Computed values

According to r2SCAN+SOC, hexagonal MnCN2 (P6_3/mmc) (remark: not the ground state) has a maximum atom-resolved spin moment of 4.504 μ_B and a max. abs. orbital moment on a single atom of 0.001 μ_B.